At the r2SCAN+U+rVV10 level, FeZrCl6 [C2/c] shows an exfoliation energy per unit area of 11.7 meV/Å^2, an energy cost per atom of exfoliating a layer of 50 meV per atom, an ionisation energy of the monolayer of 7.18 eV and an E_vac − E_CBM (monolayer) of 4.42 eV.